In2NbRh4V3 (Amm2, No. 38) by OFR2 (remark: doubtful: it includes the strain energy of another functional's geometry) => mixing energy relative to V2Rh2In and Nb2Rh2In in the I4/mmm structure 19.17 meV atom⁻¹